Q: What does PBE+U give for Mg2Mn2OF6 (Fd-3m)?
A: The atomic volume is 11.8 Å^3/atom.